Simulation summary

compound	system	method	remark	stable charge across the gap of amorphous InGaZn4O7 [e]
hydrogen interstitial close to the amorphous Al₂O₃/amorphous InGaZn₄O₇ interface	distance to interface 1 = 2.2 Å, in a-InGaZn₄O₇, CN(O) = 1 at q = +1, CN(Ga) = 2 at q = -1	DFT-r2SCAN	one site in one model; shallow levels aren't counted	1